| compound | symmetry | case | theory | remark | result |
|---|---|---|---|---|---|
| the reaction NH3* + O* → NH2* + OH* on Si-terminated HfSi(210) (axes b < c < a) | - | - | RPBE//rev-vdW-DF2 | not checked against measurements | reaction energy (each species adsorbed separately) 0.92 eV |
| a free-standing (110) film of 10 cation layers cut from rock salt (Fm-3m) AlN | - | 2×2 cell, with 2 H2O taken up on each face per 46 Å² cell | LDA on r²SCAN+rVV10 geometries | not checked against measurements; sensitive to the arrangement of H | magnitude of the difference between its faces' vacuum levels 0.00 eV |
| wurtzite GaN | P63mc | interstitial W, charge +2, spin 1, about Cs symmetry, nucleus: Ga with 4 N at 1.89 to 2.05 Å and 1 Ga at 2.62 Å, 3.25 Å from the atom with the most spin, mean of 2 alike | PBEsol on HSE06 geometries | - | quadrupole coupling eQVzz/h of ⁶⁹Ga -27.8 MHz; net spin on the atom (in its Voronoi cell) 0.008 electrons |
| intralayer interstitial Pd in free-standing monolayer MoSe2 (2H phase) | - | - | rev-vdW-DF2 | the same atoms are lower as another defect; such values missed their lab check | transition level above valence band (+2/+1) -0.36 eV; transition level below conduction band (+2/+1) 1.85 eV; transition level relative to the vacuum level (+2/+1) -5.89 eV; transition level above valence band (+1/0) 0.26 eV; transition level below conduction band (+1/0) 1.23 eV; transition level relative to the vacuum level (+1/0) -5.27 eV |